Computed values

Cu3AsSe4 [P-43m] by r2SCAN meta-GGA => mean energy of the filled selenium 4p states measured from the Fermi level -3.74 eV
BaNiZrS3 [Cmcm] by r2SCAN meta-GGA => mean energy of the filled sulfur 3p states measured from the Fermi level -4.58 eV
URuSb2 [P4/nmm] by r2SCAN meta-GGA => mean energy of the filled antimony 5s states measured from the Fermi level -9.71 eV, 5p orbital population per Sb atom (occupied states) 3.2, mean energy of the filled antimony 5p states measured from the Fermi level -3.39 eV
Hf3TiAs2P2 [P3m1] by r2SCAN meta-GGA => mean energy of the filled arsenic 4p states measured from the Fermi level -3.55 eV, 3p orbital population per P atom (occupied states) 3.8, mean energy of the filled phosphorus 3p states measured from the Fermi level -4.49 eV
La4BiAs2P [P2/m] by r2SCAN+rVV10 => mean energy of the filled bismuth 6p states measured from the Fermi level -1.46 eV, 4s orbital population per As atom (occupied states) 1.5, mean energy of the filled arsenic 4s states measured from the Fermi level -9.68 eV, 4p orbital population per As atom (occupied states) 3.9, mean energy of the filled arsenic 4p states measured from the Fermi level -1.75 eV, 3p orbital population per P atom (occupied states) 4.0
SnBiAs2 [R-3m] by r2SCAN+rVV10 => mean energy of the filled bismuth 6p states measured from the Fermi level -3.65 eV, 4s orbital population per As atom (occupied states) 1.7, mean energy of the filled arsenic 4s states measured from the Fermi level -10.70 eV, 4p orbital population per As atom (occupied states) 3.6, mean energy of the filled arsenic 4p states measured from the Fermi level -3.03 eV
ScCo2CP [Cmcm] by r2SCAN meta-GGA => mean energy of the filled phosphorus 3p states measured from the Fermi level -5.55 eV
Ba2Ga2Ge2As [C2/m] by r2SCAN meta-GGA => mean energy of the filled arsenic 4p states measured from the Fermi level -2.10 eV
Rb3Pu3SnTe8 [R-3m] by r2SCAN+rVV10 => mean energy of the filled tin 5s states measured from the Fermi level -6.83 eV, 5p orbital population per Sn atom (occupied states) 2.1, 5s orbital population per Te atom (occupied states) 1.7, mean energy of the filled tellurium 5s states measured from the Fermi level -10.39 eV, 5p orbital population per Te atom (occupied states) 4.5, mean energy of the filled tellurium 5p states measured from the Fermi level -1.90 eV
Ba3SnP3 [Pnma] by r2SCAN+rVV10 => mean energy of the filled phosphorus 3p states measured from the Fermi level -2.55 eV
Y3AsTe2 [Immm] by r2SCAN+rVV10 => mean energy of the filled tellurium 5s states measured from the Fermi level -12.77 eV, 5p orbital population per Te atom (occupied states) 4.5, mean energy of the filled tellurium 5p states measured from the Fermi level -4.43 eV
La2CuTe4 [P21] by r2SCAN+rVV10 => mean energy of the filled tellurium 5s states measured from the Fermi level -11.52 eV, 5p orbital population per Te atom (occupied states) 4.4, mean energy of the filled tellurium 5p states measured from the Fermi level -3.13 eV
Bi2AuSe2 [P21/m] by r2SCAN+rVV10 => mean energy of the filled selenium 4p states measured from the Fermi level -2.94 eV
Y6SbAs3Se2 [C2/m] by r2SCAN+rVV10 => mean energy of the filled arsenic 4s states measured from the Fermi level -11.35 eV, 4p orbital population per As atom (occupied states) 4.0, mean energy of the filled arsenic 4p states measured from the Fermi level -3.25 eV, 4p orbital population per Se atom (occupied states) 4.7, mean energy of the filled selenium 4p states measured from the Fermi level -4.73 eV
TlMnGeSe3 [P21/m] by r2SCAN+rVV10 => mean energy of the filled germanium 4s states measured from the Fermi level -8.51 eV, 4p orbital population per Ge atom (occupied states) 2.3, 4p orbital population per Se atom (occupied states) 4.6, mean energy of the filled selenium 4p states measured from the Fermi level -3.12 eV
BaEuZnTe3 [Cmcm] by r2SCAN+rVV10 => mean energy of the filled zinc 3d states measured from the Fermi level -8.39 eV, 5s orbital population per Te atom (occupied states) 1.8, mean energy of the filled tellurium 5s states measured from the Fermi level -11.83 eV, 5p orbital population per Te atom (occupied states) 4.9, mean energy of the filled tellurium 5p states measured from the Fermi level -3.25 eV